Relaxed structures from a DFT study of the etch step (*O)ZrF3 + H2O(g) → *OH + ZrF3(OH)(g) (H2O breaking the last Zr-O back bond; once the site has reacted with 2 HF; Zr in place of the reacting Si atom; the site also has a dative bond to *OH) on α-cristobalite SiO2(101) with 4.9 single silanols per nm²

They can include metastable forms, forms that only their symmetry keeps from distorting, and reference structures, such as a clean host or a free molecule. Many lattices were held, and may come from another functional. Learned potentials proposed many of the starting structures, and made any amorphous part.

A slab (3 F, 19 H, 64 O, 31 Si and 1 Zr atoms), relaxed in r2SCAN+rVV10 with the first 40 atoms held:
118
Lattice="12.8567 0 0 -2.0524 12.6918 0 0 0 22.5" pbc="T T F"
H 7.08 2.814 6
H 3.353 5.987 6
H -0.375 9.16 6
H 8.755 12.333 6
H 1.73 0.184 6.474
H 10.859 3.357 6.474
H 7.132 6.53 6.474
H 3.405 9.703 6.474
O 5.86 1.102 7.332
O 2.133 4.275 7.332
O 11.262 7.448 7.332
O 7.535 10.621 7.332
Si 6.589 2.542 7.355
Si 2.862 5.715 7.355
Si -0.866 8.888 7.355
Si 8.264 12.061 7.355
Si 2.254 0.295 7.843
O 9.267 0.518 7.774
Si 11.383 3.467 7.843
O 5.539 3.691 7.774
Si 7.656 6.64 7.843
O 1.812 6.864 7.774
Si 3.929 9.813 7.843
O 10.941 10.037 7.774
O 0 2.816 7.898
O 9.129 5.989 7.898
O 5.402 9.162 7.898
O 1.675 12.335 7.898
Si 5.232 0.017 8.345
O 2.383 1.84 8.29
Si 1.505 3.19 8.345
O 11.512 5.013 8.29
Si 10.634 6.363 8.345
O 7.785 8.186 8.29
Si 6.907 9.536 8.345
O 4.058 11.358 8.29
O 7.806 2.577 8.414
O 4.078 5.75 8.414
O 0.351 8.923 8.414
O 9.481 12.096 8.414
Si 5.377 4.897 8.841
Si 9.103 1.711 8.853
O 10.405 2.667 8.866
O 6.682 5.847 8.866
Si 1.651 8.064 8.858
O 2.951 9.028 8.862
Si 10.781 11.239 8.852
O -0.769 12.192 8.864
O 5.24 0.648 9.826
O 1.589 3.87 9.808
O 10.626 6.974 9.837
O 6.935 10.182 9.825
O 8.881 1.069 10.332
O 5.178 4.307 10.329
O 1.483 7.494 10.358
O 10.592 10.683 10.351
H 5.606 12.081 10.983
O 0.193 2.22 11.209
Si 4.661 0.558 11.32
Si 0.936 3.65 11.264
Si 10.03 6.867 11.333
Si 6.351 10.031 11.325
O 5.503 8.664 11.423
O 9.146 5.518 11.477
O 3.575 1.719 11.573
O -0.098 4.846 11.58
O 9.087 8.137 11.626
O 5.397 11.355 11.595
O 2.078 11.787 11.668
Si 9.533 1.391 11.81
Si 5.719 4.556 11.832
Si -1.657 10.915 11.839
O 11.008 0.749 11.887
O 9.673 3.006 11.913
Si 2.024 7.692 11.879
O -0.166 10.304 11.907
O 7.165 3.815 11.988
O 3.502 7.059 12.043
H 6.414 1.764 12.12
O 5.902 6.117 12.172
O -1.503 12.486 12.193
O 5.964 0.916 12.281
Si 12.517 1.135 12.287
Si 8.707 4.227 12.327
O 2.156 9.252 12.267
O 2.071 3.68 12.425
O 11.256 6.863 12.381
Si 5.026 7.466 12.419
O 7.555 10.097 12.394
Si 1.307 10.608 12.504
Si -0.314 5.958 12.748
Si 3.395 2.822 12.769
O 4.69 3.799 12.823
O 0.993 6.908 12.85
Si 8.879 9.243 12.803
O 8.597 0.79 12.94
O 10.188 10.192 12.87
O -0.247 1.793 13.774
O 8.742 4.441 13.945
Zr 5.099 12.494 13.934
O 5.292 7.901 13.951
F 4.795 10.542 13.983
O 1.173 11.029 14.049
O -0.685 5.221 14.148
O 3.17 2.089 14.194
H 5.045 8.819 14.17
H 0.502 1.521 14.316
H -0.245 4.386 14.342
H 9.583 4.721 14.332
O 8.674 8.567 14.253
H 3.811 1.412 14.463
H 7.784 8.268 14.474
H 1.917 11.505 14.454
H 7.679 2.71 14.642
F 5.276 0.033 14.674
O 6.956 2.06 14.655
H 6.38 2.278 15.395
F 6.083 12.373 15.555

A slab (3 F, 19 H, 64 O, 31 Si and 1 Zr atoms), relaxed in r2SCAN+rVV10 with the first 40 atoms held:
118
Lattice="12.8567 0 0 -2.0524 12.6918 0 0 0 22.5" pbc="T T F"
H 7.08 2.814 6
H 3.353 5.987 6
H -0.375 9.16 6
H 8.755 12.333 6
H 1.73 0.184 6.474
H 10.859 3.357 6.474
H 7.132 6.53 6.474
H 3.405 9.703 6.474
O 5.86 1.102 7.332
O 2.133 4.275 7.332
O 11.262 7.448 7.332
O 7.535 10.621 7.332
Si 6.589 2.542 7.355
Si 2.862 5.715 7.355
Si -0.866 8.888 7.355
Si 8.264 12.061 7.355
Si 2.254 0.295 7.843
O 9.267 0.518 7.774
Si 11.383 3.467 7.843
O 5.539 3.691 7.774
Si 7.656 6.64 7.843
O 1.812 6.864 7.774
Si 3.929 9.813 7.843
O 10.941 10.037 7.774
O 0 2.816 7.898
O 9.129 5.989 7.898
O 5.402 9.162 7.898
O 1.675 12.335 7.898
Si 5.232 0.017 8.345
O 2.383 1.84 8.29
Si 1.505 3.19 8.345
O 11.512 5.013 8.29
Si 10.634 6.363 8.345
O 7.785 8.186 8.29
Si 6.907 9.536 8.345
O 4.058 11.358 8.29
O 7.806 2.577 8.414
O 4.078 5.75 8.414
O 0.351 8.923 8.414
O 9.481 12.096 8.414
Si 9.105 1.715 8.849
Si 5.377 4.896 8.85
O 10.408 2.666 8.87
O 6.68 5.85 8.863
Si 1.647 8.061 8.856
O 2.949 9.025 8.864
Si 10.779 11.237 8.851
O -0.769 12.189 8.864
O 5.252 0.629 9.836
O 1.595 3.866 9.808
O 10.67 7.018 9.816
O 6.9 10.189 9.828
O 5.208 4.312 10.346
O 1.452 7.455 10.335
O 10.554 10.683 10.343
O 8.905 1.103 10.354
H 5.55 12.007 11.086
O 0.253 2.155 11.194
Si 4.655 0.5 11.323
Si 0.96 3.606 11.264
O 9.149 5.484 11.278
Si 10.044 6.835 11.29
Si 6.393 9.962 11.345
O 5.535 8.606 11.429
O 3.581 1.662 11.591
O -0.113 4.756 11.6
O 9.103 8.083 11.646
O 2.093 11.717 11.641
O 5.445 11.285 11.725
Si 9.59 1.468 11.793
O -0.161 10.265 11.799
Si -1.65 10.872 11.818
O 11.026 0.776 11.933
Si 5.74 4.533 11.862
Si 2 7.632 11.854
O 9.711 3.057 11.989
O 7.204 3.831 12.033
O 3.488 7.012 11.973
H 6.41 1.659 12.223
O 5.88 6.089 12.243
O 2.116 9.183 12.249
O -1.503 12.436 12.204
O 5.961 0.801 12.311
Si 12.565 1.107 12.301
Si 8.737 4.317 12.313
O 2.105 3.653 12.413
O 11.237 6.768 12.373
Si 4.986 7.434 12.43
O 7.615 10.042 12.374
Si 1.287 10.548 12.471
Si 3.409 2.775 12.78
O 4.728 3.717 12.827
Si -0.323 5.884 12.752
O 0.986 6.83 12.829
Si 8.92 9.19 12.824
O 8.589 0.872 12.937
O 10.239 10.126 12.866
H 8.469 1.372 13.805
O -0.172 1.78 13.778
O 8.855 4.759 13.858
F 4.02 10.381 13.889
Zr 4.891 12.17 13.927
O 5.139 7.919 13.957
O 1.054 10.985 13.993
O 3.139 2.05 14.198
H 9.716 5.027 14.204
O -0.694 5.178 14.166
H 4.735 8.787 14.152
H 0.632 1.578 14.274
O 8.717 8.529 14.275
H -0.303 4.319 14.36
H 3.778 1.389 14.515
H 1.799 11.415 14.451
H 7.818 8.423 14.602
F 6.354 11.229 14.73
F 3.068 12.586 14.73
O 7.418 1.146 14.986
H 6.94 1.609 15.675

A slab (3 F, 19 H, 64 O, 31 Si and 1 Zr atoms), relaxed in r2SCAN+rVV10 with the first 40 atoms held:
118
Lattice="12.8567 0 0 -2.0524 12.6918 0 0 0 22.5" pbc="T T F"
H 7.08 2.814 6
H 3.353 5.987 6
H -0.375 9.16 6
H 8.755 12.333 6
H 1.73 0.184 6.474
H 10.859 3.357 6.474
H 7.132 6.53 6.474
H 3.405 9.703 6.474
O 5.86 1.102 7.332
O 2.133 4.275 7.332
O 11.262 7.448 7.332
O 7.535 10.621 7.332
Si 6.589 2.542 7.355
Si 2.862 5.715 7.355
Si -0.866 8.888 7.355
Si 8.264 12.061 7.355
Si 2.254 0.295 7.843
O 9.267 0.518 7.774
Si 11.383 3.467 7.843
O 5.539 3.691 7.774
Si 7.656 6.64 7.843
O 1.812 6.864 7.774
Si 3.929 9.813 7.843
O 10.941 10.037 7.774
O 0 2.816 7.898
O 9.129 5.989 7.898
O 5.402 9.162 7.898
O 1.675 12.335 7.898
Si 5.232 0.017 8.345
O 2.383 1.84 8.29
Si 1.505 3.19 8.345
O 11.512 5.013 8.29
Si 10.634 6.363 8.345
O 7.785 8.186 8.29
Si 6.907 9.536 8.345
O 4.058 11.358 8.29
O 7.806 2.577 8.414
O 4.078 5.75 8.414
O 0.351 8.923 8.414
O 9.481 12.096 8.414
Si 9.105 1.715 8.85
Si 10.779 11.237 8.849
O 10.408 2.666 8.87
Si 5.377 4.896 8.851
O 6.68 5.851 8.863
Si 1.646 8.061 8.855
O 2.949 9.025 8.865
O -0.769 12.19 8.864
O 5.257 0.63 9.835
O 1.597 3.864 9.809
O 10.667 7.018 9.817
O 6.895 10.192 9.824
O 5.212 4.314 10.349
O 1.445 7.458 10.334
O 10.556 10.676 10.339
O 8.909 1.102 10.356
H 5.527 11.988 11.088
O 0.261 2.153 11.198
Si 4.67 0.494 11.325
Si 0.97 3.602 11.268
O 9.169 5.478 11.291
Si 10.057 6.832 11.298
Si 6.413 9.963 11.348
O 5.579 8.596 11.454
O 3.591 1.648 11.601
O -0.102 4.751 11.611
O 2.12 11.708 11.643
O 9.115 8.073 11.674
O 5.442 11.269 11.733
Si 9.6 1.461 11.793
Si 2.013 7.628 11.845
O -0.141 10.263 11.77
Si -1.631 10.867 11.806
O 11.036 0.769 11.935
Si 5.749 4.527 11.866
O 3.505 7.012 11.931
O 9.721 3.048 11.994
O 7.214 3.826 12.026
H 6.444 1.645 12.203
O -1.485 12.431 12.188
O 5.984 0.795 12.304
Si 12.577 1.098 12.301
Si 8.747 4.309 12.319
O 5.884 6.079 12.263
O 2.129 9.176 12.252
O 7.656 10.078 12.346
O 2.119 3.646 12.413
O 11.26 6.772 12.371
Si 4.991 7.426 12.435
Si 1.298 10.542 12.463
Si 3.42 2.765 12.786
O 4.742 3.702 12.829
Si -0.305 5.885 12.757
O 1.012 6.821 12.829
Si 8.936 9.205 12.825
O 8.596 0.864 12.94
O 10.271 10.119 12.864
H 8.527 1.339 13.816
O -0.156 1.752 13.784
O 8.857 4.738 13.867
F 3.98 10.378 13.921
Zr 4.88 12.149 13.926
O 5.082 7.906 13.967
O 1.044 10.985 13.981
O 3.146 2.044 14.205
H 9.714 5.011 14.219
O -0.681 5.194 14.177
H 4.675 8.775 14.152
H 0.659 1.563 14.266
O 8.688 8.563 14.278
H -0.256 4.36 14.404
H 1.784 11.426 14.438
H 3.783 1.376 14.513
H 7.821 8.682 14.678
F 6.35 11.155 14.668
F 3.046 12.605 14.705
O 7.443 1.056 15.047
H 6.949 1.503 15.736

A slab (3 F, 19 H, 64 O, 31 Si and 1 Zr atoms), relaxed in r2SCAN+rVV10 with the first 40 atoms held:
118
Lattice="12.8567 0 0 -2.0524 12.6918 0 0 0 22.5" pbc="T T F"
H 7.08 2.814 6
H 3.353 5.987 6
H -0.375 9.16 6
H 8.755 12.333 6
H 1.73 0.184 6.474
H 10.859 3.357 6.474
H 7.132 6.53 6.474
H 3.405 9.703 6.474
O 5.86 1.102 7.332
O 2.133 4.275 7.332
O 11.262 7.448 7.332
O 7.535 10.621 7.332
Si 6.589 2.542 7.355
Si 2.862 5.715 7.355
Si -0.866 8.888 7.355
Si 8.264 12.061 7.355
Si 2.254 0.295 7.843
O 9.267 0.518 7.774
Si 11.383 3.467 7.843
O 5.539 3.691 7.774
Si 7.656 6.64 7.843
O 1.812 6.864 7.774
Si 3.929 9.813 7.843
O 10.941 10.037 7.774
O 0 2.816 7.898
O 9.129 5.989 7.898
O 5.402 9.162 7.898
O 1.675 12.335 7.898
Si 5.232 0.017 8.345
O 2.383 1.84 8.29
Si 1.505 3.19 8.345
O 11.512 5.013 8.29
Si 10.634 6.363 8.345
O 7.785 8.186 8.29
Si 6.907 9.536 8.345
O 4.058 11.358 8.29
O 7.806 2.577 8.414
O 4.078 5.75 8.414
O 0.351 8.923 8.414
O 9.481 12.096 8.414
Si 5.376 4.897 8.841
Si 9.104 1.711 8.853
O 10.405 2.668 8.866
O 6.682 5.846 8.866
Si 1.651 8.064 8.859
O 2.951 9.028 8.862
Si 10.781 11.239 8.852
O -0.769 12.192 8.864
O 5.239 0.649 9.826
O 1.587 3.872 9.807
O 10.628 6.977 9.836
O 6.931 10.181 9.826
O 8.891 1.069 10.334
O 5.177 4.308 10.329
O 1.485 7.494 10.359
O 10.589 10.683 10.35
H 5.61 12.087 10.983
O 0.184 2.224 11.208
Si 4.654 0.564 11.319
Si 0.928 3.655 11.26
Si 10.025 6.873 11.328
Si 6.349 10.034 11.326
O 5.495 8.67 11.428
O 9.134 5.528 11.468
O 3.57 1.729 11.567
O -0.104 4.852 11.573
O 9.086 8.146 11.618
O 5.4 11.363 11.596
O 2.068 11.794 11.667
Si 9.53 1.404 11.816
Si 5.714 4.561 11.833
Si -1.661 10.919 11.838
O 11.003 0.762 11.925
O 9.669 3.02 11.907
Si 2.019 7.696 11.882
O -0.171 10.306 11.907
O 7.16 3.82 11.993
H 6.407 1.768 12.125
O 3.497 7.063 12.054
O 5.897 6.123 12.169
O -1.505 12.491 12.185
O 5.953 0.922 12.285
Si 12.521 1.142 12.296
Si 8.702 4.239 12.325
O 2.151 9.257 12.266
O 2.062 3.685 12.423
O 11.247 6.864 12.382
Si 5.022 7.47 12.424
O 7.552 10.099 12.396
Si 1.302 10.612 12.504
Si -0.321 5.96 12.745
Si 3.388 2.83 12.764
O 4.68 3.809 12.822
Si 8.878 9.246 12.801
O 8.581 0.813 12.94
O 0.984 6.912 12.85
O 10.185 10.198 12.87
O -0.212 1.796 13.783
O 8.747 4.459 13.941
Zr 5.094 12.498 13.932
O 5.296 7.901 13.956
F 4.806 10.544 13.983
O 1.168 11.033 14.049
O -0.692 5.217 14.142
O 3.153 2.092 14.186
O 8.676 8.562 14.247
H 5.056 8.821 14.175
H 0.584 1.573 14.279
H -0.264 4.373 14.326
H 9.59 4.746 14.318
H 3.8 1.425 14.463
H 7.788 8.257 14.465
H 1.914 11.507 14.454
H 7.673 2.697 14.645
F 5.273 0.026 14.674
O 6.934 2.066 14.663
H 6.425 2.239 15.462
F 6.077 12.386 15.555

A slab (3 F, 19 H, 64 O, 31 Si and 1 Zr atoms), relaxed in r2SCAN+rVV10 with the first 40 atoms held:
118
Lattice="12.8567 0 0 -2.0524 12.6918 0 0 0 22.5" pbc="T T F"
H 7.08 2.814 6
H 3.353 5.987 6
H -0.375 9.16 6
H 8.755 12.333 6
H 1.73 0.184 6.474
H 10.859 3.357 6.474
H 7.132 6.53 6.474
H 3.405 9.703 6.474
O 5.86 1.102 7.332
O 2.133 4.275 7.332
O 11.262 7.448 7.332
O 7.535 10.621 7.332
Si 6.589 2.542 7.355
Si 2.862 5.715 7.355
Si -0.866 8.888 7.355
Si 8.264 12.061 7.355
Si 2.254 0.295 7.843
O 9.267 0.518 7.774
Si 11.383 3.467 7.843
O 5.539 3.691 7.774
Si 7.656 6.64 7.843
O 1.812 6.864 7.774
Si 3.929 9.813 7.843
O 10.941 10.037 7.774
O 0 2.816 7.898
O 9.129 5.989 7.898
O 5.402 9.162 7.898
O 1.675 12.335 7.898
Si 5.232 0.017 8.345
O 2.383 1.84 8.29
Si 1.505 3.19 8.345
O 11.512 5.013 8.29
Si 10.634 6.363 8.345
O 7.785 8.186 8.29
Si 6.907 9.536 8.345
O 4.058 11.358 8.29
O 7.806 2.577 8.414
O 4.078 5.75 8.414
O 0.351 8.923 8.414
O 9.481 12.096 8.414
Si 5.373 4.894 8.846
Si 9.104 1.71 8.866
O 10.405 2.67 8.866
O 6.685 5.838 8.87
Si 1.65 8.066 8.857
O 2.955 9.02 8.864
Si 10.78 11.238 8.853
O -0.77 12.193 8.865
O 5.201 0.67 9.82
O 1.576 3.879 9.799
O 10.653 7.001 9.826
O 6.976 10.187 9.81
O 5.146 4.323 10.349
O 8.907 1.126 10.374
O 1.459 7.512 10.363
O 10.599 10.677 10.354
O 0.227 2.189 11.222
Si 4.669 0.434 11.317
Si 0.955 3.628 11.259
Si 10.073 6.885 11.324
O 5.703 8.399 11.26
Si 6.342 9.896 11.257
O 9.215 5.518 11.442
O 5.172 10.993 11.478
O 1.98 11.667 11.478
H 6.825 0.434 11.648
O -0.091 4.798 11.617
O 9.111 8.131 11.638
O 3.624 1.563 11.774
Si 5.74 4.483 11.839
Si 9.529 1.411 11.863
O 7.219 3.837 11.923
Si 2.021 7.672 11.878
Si -1.688 10.9 11.857
O 11.001 0.767 12.003
O 9.71 3.019 12.023
O 3.514 7.061 11.978
O -0.223 10.231 11.989
O 6.054 0.641 12.211
O -1.507 12.469 12.205
Si 12.537 1.132 12.327
O 2.16 3.682 12.346
Si 8.732 4.262 12.31
O 5.856 6.008 12.333
O 2.134 9.216 12.341
O 11.303 6.872 12.369
Si 5.046 7.408 12.359
O 7.494 10.043 12.382
H 4.792 10.957 12.374
Si 1.277 10.584 12.476
Si 3.402 2.778 12.827
Si -0.299 5.932 12.762
Si 8.839 9.237 12.802
O 4.787 3.651 12.876
O 1.032 6.848 12.859
O 10.122 10.218 12.878
O 8.552 0.825 12.998
O -0.163 1.807 13.802
O 8.679 4.564 13.924
O 5.248 8.019 13.852
O 1.234 11.149 13.983
H 4.857 8.872 14.076
F 4.734 11.181 14.064
H 0.696 1.695 14.234
O -0.698 5.223 14.168
Zr 7.084 0.442 14.297
O 3.017 2.231 14.298
H 6.03 3.057 14.261
H -0.33 4.35 14.345
O 8.636 8.553 14.252
H 1.947 11.705 14.327
H 9.495 4.848 14.356
H 7.733 8.311 14.484
H 7.544 3.313 14.579
F 5.112 0.565 14.722
H 3.643 1.594 14.684
O 6.82 2.651 14.664
F 8.01 0.335 15.949

A slab (3 F, 19 H, 64 O, 31 Si and 1 Zr atoms), relaxed in r2SCAN+rVV10 with the first 40 atoms held:
118
Lattice="12.8567 0 0 -2.0524 12.6918 0 0 0 22.5" pbc="T T F"
H 7.08 2.814 6
H 3.353 5.987 6
H -0.375 9.16 6
H 8.755 12.333 6
H 1.73 0.184 6.474
H 10.859 3.357 6.474
H 7.132 6.53 6.474
H 3.405 9.703 6.474
O 5.86 1.102 7.332
O 2.133 4.275 7.332
O 11.262 7.448 7.332
O 7.535 10.621 7.332
Si 6.589 2.542 7.355
Si 2.862 5.715 7.355
Si -0.866 8.888 7.355
Si 8.264 12.061 7.355
Si 2.254 0.295 7.843
O 9.267 0.518 7.774
Si 11.383 3.467 7.843
O 5.539 3.691 7.774
Si 7.656 6.64 7.843
O 1.812 6.864 7.774
Si 3.929 9.813 7.843
O 10.941 10.037 7.774
O 0 2.816 7.898
O 9.129 5.989 7.898
O 5.402 9.162 7.898
O 1.675 12.335 7.898
Si 5.232 0.017 8.345
O 2.383 1.84 8.29
Si 1.505 3.19 8.345
O 11.512 5.013 8.29
Si 10.634 6.363 8.345
O 7.785 8.186 8.29
Si 6.907 9.536 8.345
O 4.058 11.358 8.29
O 7.806 2.577 8.414
O 4.078 5.75 8.414
O 0.351 8.923 8.414
O 9.481 12.096 8.414
Si 10.778 11.236 8.849
Si 9.104 1.712 8.857
O 10.407 2.669 8.869
Si 5.376 4.894 8.854
O 6.684 5.842 8.866
Si 1.649 8.065 8.855
O 2.953 9.022 8.865
O -0.772 12.191 8.866
O 5.201 0.643 9.839
O 1.564 3.877 9.8
O 10.669 7.025 9.814
O 6.975 10.191 9.811
O 10.558 10.664 10.338
O 8.925 1.12 10.371
O 5.178 4.322 10.354
O 1.457 7.495 10.353
O 0.235 2.165 11.214
Si 4.64 0.413 11.33
Si 0.943 3.618 11.259
O 9.206 5.493 11.331
Si 10.056 6.87 11.294
O 5.643 8.442 11.263
Si 6.344 9.906 11.259
O 5.213 11.048 11.512
O 1.911 11.658 11.468
O -0.12 4.773 11.62
O 9.083 8.105 11.623
H 6.73 0.067 11.788
Si 9.58 1.444 11.818
O 3.636 1.571 11.795
Si -1.705 10.859 11.833
Si 5.739 4.493 11.866
Si 2.01 7.655 11.87
O -0.252 10.162 11.914
O 11.017 0.76 11.999
O 9.702 3.036 12.049
O 7.221 3.849 11.977
O 3.499 7.041 11.984
O -1.501 12.426 12.178
O 6.005 0.523 12.28
Si 12.569 1.101 12.32
Si 8.732 4.312 12.312
O 5.869 6.038 12.31
O 2.125 9.204 12.318
O 2.133 3.674 12.352
O 11.261 6.837 12.367
Si 5.028 7.416 12.361
O 7.494 10.027 12.387
Si 1.226 10.545 12.445
H 4.751 10.893 12.366
Si 3.4 2.801 12.837
Si -0.323 5.92 12.755
O 1.004 6.841 12.841
Si 8.833 9.203 12.799
O 4.74 3.704 12.865
O 10.115 10.186 12.869
O 8.601 0.893 13.048
H 8.405 1.692 13.607
O -0.131 1.752 13.801
O 8.77 4.717 13.886
O 5.224 8.031 13.852
F 4.44 11.037 13.939
O 1.082 11.078 13.955
H 4.835 8.889 14.067
H 0.751 1.705 14.2
O -0.72 5.234 14.173
O 8.648 8.513 14.245
O 2.971 2.245 14.295
H 9.61 5.012 14.26
H -0.297 4.401 14.407
H 1.78 11.576 14.397
Zr 6.755 0.299 14.473
H 7.762 8.207 14.469
H 3.572 1.623 14.735
O 7.122 2.205 14.708
H 7.279 3.147 14.813
F 4.86 0.361 14.984
F 5.683 12.381 15.976

A slab (3 F, 19 H, 64 O, 31 Si and 1 Zr atoms), relaxed in r2SCAN+rVV10 with the first 40 atoms held:
118
Lattice="12.8567 0 0 -2.0524 12.6918 0 0 0 22.5" pbc="T T F"
H 7.08 2.814 6
H 3.353 5.987 6
H -0.375 9.16 6
H 8.755 12.333 6
H 1.73 0.184 6.474
H 10.859 3.357 6.474
H 7.132 6.53 6.474
H 3.405 9.703 6.474
O 5.86 1.102 7.332
O 2.133 4.275 7.332
O 11.262 7.448 7.332
O 7.535 10.621 7.332
Si 6.589 2.542 7.355
Si 2.862 5.715 7.355
Si -0.866 8.888 7.355
Si 8.264 12.061 7.355
Si 2.254 0.295 7.843
O 9.267 0.518 7.774
Si 11.383 3.467 7.843
O 5.539 3.691 7.774
Si 7.656 6.64 7.843
O 1.812 6.864 7.774
Si 3.929 9.813 7.843
O 10.941 10.037 7.774
O 0 2.816 7.898
O 9.129 5.989 7.898
O 5.402 9.162 7.898
O 1.675 12.335 7.898
Si 5.232 0.017 8.345
O 2.383 1.84 8.29
Si 1.505 3.19 8.345
O 11.512 5.013 8.29
Si 10.634 6.363 8.345
O 7.785 8.186 8.29
Si 6.907 9.536 8.345
O 4.058 11.358 8.29
O 7.806 2.577 8.414
O 4.078 5.75 8.414
O 0.351 8.923 8.414
O 9.481 12.096 8.414
Si 9.11 1.72 8.845
O 10.407 2.68 8.861
Si 5.376 4.891 8.853
O 6.681 5.842 8.866
Si 1.65 8.063 8.85
O 2.95 9.022 8.867
Si 10.78 11.241 8.851
O -0.769 12.192 8.865
O 1.501 3.877 9.791
O 10.625 7.02 9.821
O 6.97 10.149 9.823
O 5.241 0.615 9.875
O 8.955 1.128 10.335
O 5.159 4.288 10.338
O 1.441 7.479 10.343
O 10.599 10.691 10.361
O 0.044 2.213 11.214
Si 0.81 3.642 11.219
Si 6.22 9.894 11.225
Si 4.553 0.395 11.316
O 9.079 5.514 11.313
Si 9.949 6.879 11.282
O 5.544 8.412 11.26
O 5.071 11.022 11.322
O 1.726 11.66 11.306
O -0.227 4.829 11.547
O 9 8.144 11.592
O 3.503 1.577 11.652
Si 9.414 1.474 11.844
Si 5.663 4.453 11.871
Si 1.928 7.64 11.877
Si 11.012 10.948 11.902
O 9.609 3.064 12.059
O 7.14 3.833 12.052
O 3.412 7.061 12.082
H 4.538 10.911 12.124
O 10.845 0.821 12.226
O -0.39 10.291 12.213
O 2.013 3.696 12.291
Si 8.651 4.339 12.343
O 5.771 5.999 12.292
O 1.989 9.214 12.279
O -1.666 12.515 12.254
H 6.587 0.58 12.432
Si 12.405 1.204 12.391
O 11.138 6.847 12.382
Si 4.972 7.391 12.383
O 7.329 10.016 12.399
Si 1.174 10.58 12.367
O 5.623 0.351 12.596
O 8.205 0.852 12.733
Si 3.265 2.781 12.733
Si -0.438 5.925 12.728
O 4.625 3.649 12.824
O 0.881 6.864 12.831
Si 8.687 9.217 12.779
O 9.93 10.256 12.867
H 8.196 0.768 13.708
F 4.148 10.469 13.74
O -0.172 1.912 13.831
O 8.761 4.822 13.883
O 5.252 7.953 13.879
O 1.495 11.25 13.876
H 0.763 1.965 14.102
O -0.791 5.178 14.126
H 4.875 8.822 14.08
O 2.741 2.206 14.152
H -0.495 4.266 14.238
H 9.627 5.102 14.206
O 8.538 8.511 14.222
H 0.738 11.659 14.317
H 7.675 8.125 14.418
H 3.334 1.696 14.74
Zr 3.536 12.026 14.818
O 7.249 0.341 15.147
F 4.251 0.634 15.462
H 7.56 0.823 15.918
F 3.409 10.978 16.391

A slab (3 F, 19 H, 64 O, 31 Si and 1 Zr atoms), relaxed in r2SCAN+rVV10 with the first 40 atoms held:
118
Lattice="12.8567 0 0 -2.0524 12.6918 0 0 0 22.5" pbc="T T F"
H 7.08 2.814 6
H 3.353 5.987 6
H -0.375 9.16 6
H 8.755 12.333 6
H 1.73 0.184 6.474
H 10.859 3.357 6.474
H 7.132 6.53 6.474
H 3.405 9.703 6.474
O 5.86 1.102 7.332
O 2.133 4.275 7.332
O 11.262 7.448 7.332
O 7.535 10.621 7.332
Si 6.589 2.542 7.355
Si 2.862 5.715 7.355
Si -0.866 8.888 7.355
Si 8.264 12.061 7.355
Si 2.254 0.295 7.843
O 9.267 0.518 7.774
Si 11.383 3.467 7.843
O 5.539 3.691 7.774
Si 7.656 6.64 7.843
O 1.812 6.864 7.774
Si 3.929 9.813 7.843
O 10.941 10.037 7.774
O 0 2.816 7.898
O 9.129 5.989 7.898
O 5.402 9.162 7.898
O 1.675 12.335 7.898
Si 5.232 0.017 8.345
O 2.383 1.84 8.29
Si 1.505 3.19 8.345
O 11.512 5.013 8.29
Si 10.634 6.363 8.345
O 7.785 8.186 8.29
Si 6.907 9.536 8.345
O 4.058 11.358 8.29
O 7.806 2.577 8.414
O 4.078 5.75 8.414
O 0.351 8.923 8.414
O 9.481 12.096 8.414
Si 9.11 1.72 8.844
O 10.407 2.68 8.861
Si 5.376 4.891 8.853
O 6.681 5.842 8.866
Si 1.65 8.063 8.85
O 2.95 9.022 8.868
Si 10.78 11.241 8.85
O -0.769 12.193 8.865
O 1.5 3.877 9.791
O 10.621 7.018 9.823
O 6.968 10.148 9.825
O 5.239 0.614 9.875
O 8.954 1.122 10.332
O 5.163 4.287 10.339
O 1.441 7.48 10.343
O 10.603 10.692 10.361
O 0.035 2.218 11.213
Si 0.805 3.646 11.217
Si 6.217 9.898 11.226
Si 4.551 0.398 11.316
O 9.071 5.521 11.322
Si 9.944 6.883 11.283
O 5.539 8.417 11.267
O 5.07 11.027 11.321
O 1.724 11.663 11.311
O -0.23 4.835 11.542
O 8.999 8.151 11.591
O 3.501 1.58 11.651
Si 9.41 1.475 11.839
Si 5.661 4.457 11.873
Si 1.925 7.643 11.878
Si 11.012 10.952 11.902
O 9.607 3.065 12.041
O 7.137 3.836 12.065
O 3.408 7.063 12.086
H 4.532 10.913 12.119
O 10.84 0.822 12.228
O -0.392 10.297 12.222
O -1.669 12.521 12.25
O 2.006 3.698 12.292
Si 8.652 4.338 12.346
O 5.767 6.002 12.292
O 1.985 9.216 12.281
H 6.589 0.585 12.428
Si 12.399 1.208 12.389
O 11.135 6.851 12.382
Si 4.968 7.394 12.388
O 7.326 10.02 12.401
Si 1.172 10.584 12.374
O 5.623 0.357 12.594
O 8.199 0.861 12.729
Si 3.26 2.785 12.732
Si -0.442 5.928 12.725
O 4.619 3.654 12.823
O 0.877 6.866 12.83
Si 8.686 9.223 12.778
O 9.927 10.264 12.866
H 8.189 0.775 13.705
F 4.139 10.473 13.739
O -0.177 1.915 13.83
O 8.779 4.803 13.891
O 5.245 7.955 13.884
O 1.494 11.254 13.883
H 0.759 1.97 14.099
O -0.795 5.175 14.121
H 4.87 8.825 14.086
O 2.737 2.211 14.152
H -0.494 4.264 14.229
H 9.651 5.073 14.207
O 8.54 8.517 14.222
H 0.737 11.665 14.321
H 7.673 8.144 14.427
H 3.333 1.706 14.739
Zr 3.541 12.04 14.812
O 7.263 0.344 15.136
F 4.259 0.649 15.456
H 7.604 0.767 15.928
F 3.43 11.005 16.394
